DFT results

At the PBEsol+D3(BJ) level, Ba4ZnCdAs2Sb2 in Cm shows a mean atomic volume of 32 Å³ per atom.

According to r2SCAN, a film, in (100) orientation, of Ta3WMo2 (roughly 9 angstroms thick, using the ordered phase's crystallographic axes, outermost molybdenum atoms replaced by niobium) (remark: doubtful) has an average DOS within approximately ±0.2 eV of the Fermi level of 0.901 states/eV per atom.